Mg₅Hg₃S₄Se₄ in R3m, (0001)-plane biaxial strain: +3%, cell clamped out of plane | DFT (PBE) | energy relative to the unstrained cell 15.32 meV/atom | mean in-plane stress, positive in tension 2.958 GPa
ordered Ga₀.₄Al₀.₆As in I4̄m2, (001)-plane biaxial strain: +1.6%, cell clamped out of plane | CHGNet 0.3.0 (machine-learned potential) | energy relative to the unstrained cell 4.712 meV/atom | mean in-plane stress, positive in tension 1.890 GPa
ordered In₀.₇₅Ga₀.₂₅N in Pm, (001)-plane biaxial strain: +2%, cell clamped out of plane | PET-OMAD-S (machine-learned potential) | energy relative to the unstrained cell 10.92 meV/atom | mean in-plane stress, positive in tension 5.819 GPa
cubic mercury telluride in F4̄3m, uniaxial strain ∥ [001]: +0.8% | revPBE+D3(BJ) | energy relative to the unstrained cell 0.084 meV/atom | uniaxial stress, positive in tension 0.113 GPa
chromium disulfide (CrS₂) in Fd3̄m, biaxial ε∥ = -3%, (001) plane | PET-OMat-S (machine-learned potential) | energy relative to the unstrained cell 7.846 meV/atom | mean in-plane stress, positive in tension -2.600 GPa
PdPb₄ in Ccce, uniaxial strain ∥ [010]: +1% | EAM (force field) | energy relative to the unstrained cell 0.077 meV/atom | uniaxial stress, positive in tension 0.093 GPa
CoPdNi in P3m1, (112̄0)-plane biaxial strain: -3%, cell clamped out of plane | EAM (force field) | energy relative to the unstrained cell 28.68 meV/atom | mean in-plane stress, positive in tension -13.46 GPa
Co₂PtNiSi₄ in Pm, (010)-plane biaxial strain: +2%, cell clamped out of plane | GFN1-xTB (tight binding) (remark: doubtful: it relaxed to a cell whose proportions differ from the given one's by over 8%) | energy relative to the unstrained cell 10.88 meV/atom | mean in-plane stress, positive in tension 6.031 GPa
Ba₂BiTaO₆ in Pmm2, biaxial ε∥ = +1.5%, (100) plane | DFT (PBE) | energy relative to the unstrained cell 2.278 meV/atom | mean in-plane stress, positive in tension 1.519 GPa
indium monosulfide (InS), nanosheet, uniaxial strain εyy = +0.75%, y in-plane and ⊥ shortest lattice vector | DFT (PBE) | energy relative to the unstrained cell 0.280 meV/atom | uniaxial stress, positive in tension 0.391 N/m
wurtzite zinc sulphide in P6₃mc, (101̄0)-plane biaxial strain: +2%, cell clamped out of plane | revPBE+D3 | energy relative to the unstrained cell 8.981 meV/atom | mean in-plane stress, positive in tension 3.339 GPa
cubic potassium zinc fluoride, uniaxial strain ∥ [001]: -2.25% | DFT (r2SCAN) | energy relative to the unstrained cell 2.971 meV/atom | uniaxial stress, positive in tension -3.112 GPa
rutile-type zirconium dioxide, (001)-plane biaxial strain: -2.25%, cell clamped out of plane | PET-OMat-S+D3(BJ) (machine-learned potential) | energy relative to the unstrained cell 18.18 meV/atom | mean in-plane stress, positive in tension -10.56 GPa
Sr₂SnS₄ in Ama2, uniaxial strain ∥ [100]: -2% | DFT (r2SCAN) | energy relative to the unstrained cell 1.367 meV/atom | uniaxial stress, positive in tension -0.770 GPa
STO (SrTiO₃) in Amm2, uniaxial strain ∥ [001]: -1.5% | DFT (PBEsol) (remark: doubtful) | energy relative to the unstrained cell 2.219 meV/atom | uniaxial stress, positive in tension -4.106 GPa
ordered GeS₀.₅Se₁.₅ in C2, uniaxial strain ∥ [001]: -0.8% | DFT (r2SCAN) | energy relative to the unstrained cell 0.129 meV/atom | uniaxial stress, positive in tension -0.179 GPa
pre-perovskite PTO, biaxial ε∥ = +1.2%, (001) plane | DFT (PBEsol) | energy relative to the unstrained cell 0.966 meV/atom | mean in-plane stress, positive in tension 0.983 GPa
hexagonal molybdenum phosphide, (101̄0)-plane biaxial strain: -3%, cell clamped out of plane | PET-OMAD-S (machine-learned potential) | energy relative to the unstrained cell 47.55 meV/atom | mean in-plane stress, positive in tension -19.41 GPa
titanium orthosilicate (TiSiO₄) in Cmmm, biaxial ε∥ = +1.6%, (010) plane | PET-OMat-S (machine-learned potential) | energy relative to the unstrained cell 10.51 meV/atom | mean in-plane stress, positive in tension 10.83 GPa
Ru4Ir in P-3m1, -1.5% uniaxial strain along [0001], other dimensions held | CHGNet 0.3.0 (machine-learned potential) | energy relative to the unstrained cell 4.305 meV/atom | uniaxial stress, positive in tension -6.465 GPa
HfTi₂C₃ in C2/m, uniaxial strain ∥ [100]: -1% | DFT (PBE) | energy relative to the unstrained cell 1.584 meV/atom | uniaxial stress, positive in tension -4.039 GPa
C, sheet, +1.2% uniaxial strain in its plane, at right angles to a shortest lattice vector | DFT (PBEsol) | energy relative to the unstrained cell 3.922 meV/atom | uniaxial stress, positive in tension 4.030 N/m
PdAu₄Cu₃Sn₄ in C2/m, uniaxial strain ∥ [001]: -3.6% | SevenNet-0 (machine-learned potential) | energy relative to the unstrained cell 3.631 meV/atom | uniaxial stress, positive in tension -1.732 GPa
Fe₆Co in C2/m, biaxial ε∥ = +1.6%, (001) plane | PET-OMat-S (machine-learned potential) | energy relative to the unstrained cell 5.690 meV/atom | mean in-plane stress, positive in tension 4.915 GPa
Nb3Mo3Al2 in R32, +2% biaxial strain in the (0001) plane, other dimensions held | PET-OMat-S (machine-learned potential) | energy relative to the unstrained cell 15.23 meV/atom | mean in-plane stress, positive in tension 7.091 GPa
MgZn₂O₃ in P3̄m1, biaxial ε∥ = +4.5%, (0001) plane | PBE+D3(BJ) | energy relative to the unstrained cell 36.59 meV/atom | mean in-plane stress, positive in tension 12.68 GPa
ordered Hf₀.₇₅Zr₀.₂₅Se₂ in Amm2, (001)-plane biaxial strain: -1.5%, cell clamped out of plane | DFT (PBEsol) | energy relative to the unstrained cell 7.849 meV/atom | mean in-plane stress, positive in tension -3.727 GPa
Al2PAs in R3m, -1.5% uniaxial strain along [0001] | PET-MAD-S 1.6+D3(BJ) (machine-learned potential) | energy relative to the unstrained cell 2.113 meV/atom | uniaxial stress, positive in tension -2.097 GPa
Zn₃InAlO₆ in R3m, (0001)-plane biaxial strain: -3%, cell clamped out of plane | DFT (PBEsol) (remark: doubtful) | energy relative to the unstrained cell 26.48 meV/atom
W2Mo2Se7Te in Pm, -2% biaxial strain in the (001) plane | PET-OMAD-S+D3(BJ) (machine-learned potential) | energy relative to the unstrained cell 11.62 meV/atom | mean in-plane stress, positive in tension -4.915 GPa
tetrataenite (NiFe), under +1.8% shear between [110] and [001] | EAM (force field) | energy relative to the unstrained cell 3.455 meV/atom | shear stress 5.948 GPa
rock-salt lanthanum monotelluride in Fm3̄m, (110)-plane biaxial strain: +1.5%, cell clamped out of plane | PET-OMat-S (machine-learned potential) | energy relative to the unstrained cell 5.528 meV/atom | mean in-plane stress, positive in tension 1.662 GPa